DFT results

Hg$_{3}$Mg$_{3}$Se$_{4}$S$_{2}$ in Cm, monoclinic by DFT (r2SCAN) (remark: doubtful: it includes the strain energy of another functional's geometry) -> energy of mixing from HgMgS2 and HgMgSe2 in the P3m1 structure 1.905 meV/atom
Hg$_{3}$Mg$_{3}$SeS$_{5}$ in P31m, trigonal by DFT (r2SCAN) (remark: doubtful: it includes the strain energy of another functional's geometry) -> energy of mixing from HgMgS2 and HgMgSe2 in the P3m1 structure -2.913 meV/atom